compound & system & functional & remark & nuclear quadrupole coupling constant C_Q of ¹⁷O [MHz] & asymmetry η$_{Q}$ of the quadrupole coupling tensor \\
\hline
reduced-density amorphous InGaZnO$_{4}$ (ρ = 5.53 g cm⁻³) & O atom (neighbours Ga at 1.91 Å (which has 4 O), Zn at 1.98 Å (4 O), Zn at 2.06 Å (4 O), In at 2.27 Å (5 O); 2.33 Å from the defect) at an O vacancy (charge +2; the missing O was bonded to 1 Ga and 2 Zn; nearest metals Zn at 2.2 Å, Ga at 2.3 Å, Zn at 2.5 Å, Zn at 3.1 Å and Ga at 3.7 Å) & LAK on r2SCAN geometries & such values missed their lab check; a learned potential made the glass; the sign means little, as η is near 1 & -1.59 & 0.96 \\